We ran r²SCAN + Landauer transport on manganese at a Σ5 (001) twist grain boundary in face-centered cubic copper (on Cu sites, solute coverage 1.56 atoms/nm²) (remark: this method missed its lab check on pure metals' clean boundaries; what a magnetic solute adds depends strongly on the functional; may not be converged) and found that its specific resistance added to the clean boundary's is 0.038 fΩ m², its specific resistance is 0.196 fΩ m², its mean electron reflection probability is 17.8 % and its Landauer conductance per area is 0.9097 ×10¹⁵ S/m². We ran r²SCAN + Landauer transport on N at the Σ3 (112)[1-10] coherent twin boundary in bcc W (interstitial solute, N/A = 1.36 nm⁻²) (remark: this method missed its lab check on pure metals' clean boundaries; the functionals differ widely on the added resistance; may not be converged) and found that its specific resistance added to the clean boundary's is 0.059 fΩ m², its specific resistance is 1.05 fΩ m², its mean electron reflection probability is 46.9 % and its Landauer conductance per area is 0.4452 ×10¹⁵ S/m². When Sn solute at the fcc Rh Σ3 (112)[1-10] STGB (on Rh sites, solute coverage 5.65 atoms/nm²) is calculated with LAK + Landauer transport (remark: the same calculation in r2SCAN missed its lab check on pure metals' clean boundaries; may not be converged), the specific resistance added to the clean boundary's is 0.317 fΩ m², the specific resistance is 0.665 fΩ m², the mean electron reflection probability is 60.8 % and the Landauer conductance per area is 0.9148 ×10¹⁵ S/m². When Ru substituting for Ni at the Σ3 (111)[1-10] symmetric tilt grain boundary in CsCl-type NiAl (1.76 solute atoms per nm²) is calculated with PBEsol + Landauer transport (remark: the same calculation in r2SCAN missed its lab check on pure metals' clean boundaries; may not be converged), the specific resistance added to the clean boundary's is 0.108 fΩ m², the specific resistance is 0.787 fΩ m², the mean electron reflection probability is 46.1 % and the Landauer conductance per area is 0.5851 ×10¹⁵ S/m². We ran r²SCAN + Landauer transport on the bcc Mo Σ13(431)[-111] symmetric tilt GB with Mn solute (on Mo sites, solute coverage 0.99 atoms/nm²) (remark: this method missed its lab check on pure metals' clean boundaries; what a magnetic solute adds depends strongly on the functional; the functionals differ on the solute's moment; may not be converged) and found that its specific resistance added to the clean boundary's is 0.036 fΩ m², its specific resistance is 0.846 fΩ m², its mean electron reflection probability is 50.1 % and its Landauer conductance per area is 0.5917 ×10¹⁵ S/m². We ran LAK + Landauer transport on oxygen at the Σ3 (111) coherent twin boundary with a [1-10] tilt axis in fcc iridium (on Ir sites, solute coverage 5.21 atoms/nm²) (remark: the same calculation in r2SCAN missed its lab check on pure metals' clean boundaries; may not be converged) and found that its specific resistance added to the clean boundary's is 0.679 fΩ m², its specific resistance is 0.779 fΩ m², its mean electron reflection probability is 59.1 % and its Landauer conductance per area is 0.7585 ×10¹⁵ S/m². When Co_Al at the Σ3 (112)[1-10] STGB in L1₂ Al3Sc (0.61 solute atoms/nm²) is calculated with r²SCAN + Landauer transport (remark: this method missed its lab check on pure metals' clean boundaries; what a magnetic solute adds depends strongly on the functional; the functionals differ on the solute's moment; may not be converged), the specific resistance added to the clean boundary's is 0.14 fΩ m², the specific resistance is 1.91 fΩ m², the mean electron reflection probability is 51.8 % and the Landauer conductance per area is 0.2709 ×10¹⁵ S/m². We ran LAK + Landauer transport on W substituting for Si at the (113) twin boundary in C54 TiSi2 (2.79 solute atoms per nm², with a the shortest axis and c the longest) (remark: the same calculation in r2SCAN missed its lab check on pure metals' clean boundaries; may not be converged) and found that its specific resistance added to the clean boundary's is 0.040 fΩ m², its specific resistance is 1.70 fΩ m², its mean electron reflection probability is 50.7 % and its Landauer conductance per area is 0.2976 ×10¹⁵ S/m². When substitutional Ni on the Al site at the Σ7(321)[-111] symmetric tilt grain boundary in CsCl-type RuAl (1.0 solute atoms/nm²) is calculated with PBEsol + Landauer transport (remark: the same calculation in r2SCAN missed its lab check on pure metals' clean boundaries; may not be converged), the specific resistance added to the clean boundary's is 0.040 fΩ m², the specific resistance is 1.11 fΩ m², the mean electron reflection probability is 60.3 % and the Landauer conductance per area is 0.5432 ×10¹⁵ S/m². We ran PBEsol + Landauer transport on Al replacing Co at the Σ = 9 (221)[1-10] symmetrical tilt grain boundary in C1 (fluorite) CoSi2 (0.79 solute atoms/nm²) (remark: the same calculation in r2SCAN missed its lab check on pure metals' clean boundaries; may not be converged) and found that its specific resistance added to the clean boundary's is -0.16 fΩ m², its specific resistance is 1.73 fΩ m², its mean electron reflection probability is 58.7 % and its Landauer conductance per area is 0.3388 ×10¹⁵ S/m². We ran PBEsol + Landauer transport on Zn substituting for Al at the Σ5 (310)[001] symmetric tilt grain boundary in θ-CuAl2 (1.1 solute atoms/nm²) (remark: the same calculation in r2SCAN missed its lab check on pure metals' clean boundaries; may include another fault beside the boundary; may not be converged) and found that its specific resistance added to the clean boundary's is 0.010 fΩ m², its specific resistance is 0.457 fΩ m², its mean electron reflection probability is 30.4 % and its Landauer conductance per area is 0.6654 ×10¹⁵ S/m². When Ti-for-Ni substitution at the (011) twin boundary of MnP-structure NiSi (1.51 solute atoms/nm²) is calculated with PBEsol + Landauer transport (remark: the same calculation in r2SCAN missed its lab check on pure metals' clean boundaries; may not be converged), the specific resistance added to the clean boundary's is 0.11 fΩ m², the specific resistance is 1.89 fΩ m², the mean electron reflection probability is 51.9 % and the Landauer conductance per area is 0.2741 ×10¹⁵ S/m². When Mg at the Σ13 (510)[001] symmetric tilt grain boundary in fcc Al (substituting for Al, 0.82 solute atoms per nm²) is calculated with PBEsol + Landauer transport (remark: the same calculation in r2SCAN missed its lab check on pure metals' clean boundaries; may not be converged), the specific resistance added to the clean boundary's is 0.007 fΩ m², the specific resistance is 0.274 fΩ m², the mean electron reflection probability is 29.6 % and the Landauer conductance per area is 1.079 ×10¹⁵ S/m². We ran PBEsol + Landauer transport on Ag at the (11-23)[1-100] symmetric tilt grain boundary in hcp Ru (on Ru sites, solute coverage 1.21 atoms/nm²) (remark: the same calculation in r2SCAN missed its lab check on pure metals' clean boundaries; may not be converged) and found that its specific resistance added to the clean boundary's is 0.020 fΩ m², its specific resistance is 0.668 fΩ m², its mean electron reflection probability is 53.6 % and its Landauer conductance per area is 0.8027 ×10¹⁵ S/m².